Simulation summary

gaseous Y(OMe)3⁺, doublet, cation of: trimethoxoyttrium | ωB97X-D3(BJ) | Hirshfeld charge on the Y atom: 1.12 e | least positive Hirshfeld charge on one methoxo ligand: -0.21 e | most positive Hirshfeld charge on one methoxo ligand: 0.31 e | Hirshfeld spin population on the Y atom: 0.01 | lowest Hirshfeld spin population on one methoxo ligand: 0.01 | highest Hirshfeld spin population on one methoxo ligand: 0.97
gaseous YHCl2⁻, doublet, anion of: dichlorohydridoyttrium | ωB97X-D3(BJ) | Hirshfeld charge on the Y atom: 0.10 e | Hirshfeld charge on the H atom: -0.29 e | Hirshfeld charge on each Cl atom: -0.40 e | Hirshfeld spin population on the Y atom: 0.95 | Hirshfeld spin population on the H atom: 0.02 | Hirshfeld spin population on each Cl atom: 0.02
gaseous YMe, name: methylyttrium | ωB97X-D3(BJ) | Hirshfeld charge on the Y atom: 0.30 e | Hirshfeld charge on the methyl ligand: -0.30 e
gaseous YH2⁺, singlet, cation of: yttrium dihydride | ωB97X-D3(BJ) | Hirshfeld charge on the Y atom: 1.38 e | Hirshfeld charge on each H atom: -0.19 e